DFT results

crystal; theory; max. EO coefficient r_ij [pm/V]; largest EO figure of merit n³r [pm/V]; largest electro-optic n³r normalised to the permittivity along the field [pm/V]
hexagonal Ga2S3; r²SCAN; 4.16; 54.4; 4.98